r2SCAN+D3(BJ) gives a sheet of Ga6Te3SeS2 (space group Cm) (1 layer) a formation energy per atom of -0.5 eV per atom.